DFT results

DFT-LDA run on chromium gallium carbide (R-3m), (11-20)-oriented surface, slab thickness = 8.5 Å finished: net moment = 0.47 μB/atom
DFT-LDA run on NiCoRu2 (P-6m2), (11-20)-oriented surface, slab thickness = 7.8 Å finished: net moment = 0.40 μB/atom
DFT (PBEsol) run on Al6Ga2Fe, film, in (10-10) orientation,, thickness ≈ 12 Å, indices referred to the ordered cell, Tl substituted for the outermost Al finished: net moment = 0.04 μB/atom
DFT (PBEsol) run on Mn10B4GaGe (I422) finished: net moment = 0.93 μB/atom
DFT (PBEsol) run on Fe4Co5 (I4/mmm), (110) surface, 11.9 Å film finished: net moment = 2.15 μB/atom
r2SCAN meta-GGA run on PtFe2Mn (I4/mmm), (100)-oriented surface, slab thickness = 5.4 Å (remark: not the ground state) finished: net moment = 2.67 μB/atom
r2SCAN+rVV10 run on Mn12Si3Ge (Pm-3m) (remark: doubtful: the cell isn't fully relaxed) finished: net moment = 0.25 μB/atom
DFT (PBEsol) run on Ga3Fe2 (P-3m1), (0001)-oriented surface, slab thickness = 4.9 Å finished: net moment = 0.69 μB/atom
DFT (PBEsol) run on CuV4Te8 (F-43m), (001)-oriented surface, slab thickness = 16.1 Å finished: net moment = 0.45 μB/atom
optB88-vdW run on KFeAgF6 (C2), (100) surface, 8.8 Å film finished: net moment = 0.44 μB/atom
r2SCAN meta-GGA run on CrRh3 (I4/mmm), (100) surface, 7.5 Å film finished: net moment = 0.49 μB/atom
DFT-LDA run on MnCo5 (P4/mmm), (101) surface, 4.7 Å film finished: net moment = 1.93 μB/atom
DFT (PBEsol) run on Ag6Eu2SrSi6 (Fmmm) finished: net moment = 0.90 μB/atom
r2SCAN meta-GGA run on TaNbMnB4 (Imm2), (010) surface, 6.4 Å film finished: net moment = 0.41 μB/atom
HSE06 hybrid DFT run on CrHf2B6 (P6/mmm) finished: net moment = 0.28 μB/atom
DFT (PBEsol) run on CsCl-type neptunium arsenide, (110)-oriented surface, slab thickness = 14.6 Å finished: net moment = 1.97 μB/atom
BLYP run on Cu3NiCo, film, in (11-20) orientation,, ~7 Å thick, outermost Co replaced by Ir finished: net moment = 0.30 μB/atom
DFT (PBEsol) run on Ni3Pt (R-3m), (10-10)-oriented surface, slab thickness = 6.8 Å finished: net moment = 0.62 μB/atom
DFT (PBEsol) run on MnCuCs2I3Cl3 (Fmm2) finished: net moment = 0.40 μB/atom
r2SCAN meta-GGA run on NiCoScGe2 (I-4m2), (100)-oriented surface, slab thickness = 3.8 Å (remark: doubtful) finished: net moment = 0.11 μB/atom
DFT (PBEsol) run on MnTiO3 (Pnma), (100) surface, 10.6 Å film (remark: not the ground state) finished: net moment = 1.00 μB/atom
r2SCAN-L run on Cu2NiPt (P4mm) (remark: doubtful) finished: net moment = 0.11 μB/atom
HSEsol run on MoRbBr6 (R-3m) finished: net moment = 0.12 μB/atom
r2SCAN meta-GGA run on SnAlV6 (Pm-3) finished: net moment = 0.33 μB/atom
DFT (PBEsol) run on GdO2 (C2/m), (010) surface, 5.8 Å film finished: net moment = 2.33 μB/atom
r2SCAN meta-GGA run on RhNiCu2 (I-4m2), (100) surface, 5.5 Å film finished: net moment = 0.44 μB/atom
DFT (PBEsol) run on AuCr4GeC2 (P-6m2), (11-20)-oriented surface, slab thickness = 7.2 Å finished: net moment = 0.46 μB/atom
HSE06 hybrid DFT run on zircon-type thulium vanadate finished: net moment = 0.33 μB/atom
WC run on CeSbTe, (001) film, about 9 Å thick finished: net moment = 0.20 μB/atom
HSE06 hybrid DFT run on K2MnCl4Br2 (I4/mmm), (101) surface, 17.0 Å film finished: net moment = 0.33 μB/atom
DFT (PBEsol) run on Co4Fe2CGe2, film, in (101) orientation,, film thickness ~12 Å, {111}-oriented with respect to the parent cubic axes, Rh in place of the outermost Co finished: net moment = 0.39 μB/atom
DFT-LDA run on U2SbN2 (P-3m1) finished: net moment = 0.53 μB/atom